formula	symmetry	functional	result
ordered TlO3Br0.5Cl0.5	R3m, no. 160	PBEsol	elastic stiffness c33 16.82 GPa; elastic stiffness c44 10.09 GPa; highest Γ-point phonon frequency of the simulation cell 903.0 1/cm; ΔH_mix relative to TlO3Cl (R3m) and TlO3Br (R3m) 4.366 meV atom⁻¹; Poisson's ratio (Voigt–Reuss–Hill average) 0.277; polycrystalline longitudinal sound velocity 2.324 km/s
In6As5Sb	P-4m2, no. 115	PBEsol	elastic stiffness c33 74.37 GPa; elastic stiffness c44 32.81 GPa; Poisson's ratio (Voigt–Reuss–Hill average) 0.298; empirically predicted hardness HV 3.741 GPa
Ag4Sn	I4/m, no. 87	PBEsol	elastic stiffness c33 126.8 GPa; elastic stiffness c44 41.68 GPa; Poisson's ratio (Voigt–Reuss–Hill average) 0.386; polycrystalline longitudinal sound velocity 3.697 km/s; polycrystalline shear wave velocity 1.595 km/s; Debye temperature derived from elastic moduli 205.5 K
Sc2SbBi	P63/mmc	PBEsol	elastic stiffness c33 106.0 GPa; elastic stiffness c44 58.47 GPa; Poisson's ratio (Voigt–Reuss–Hill average) 0.279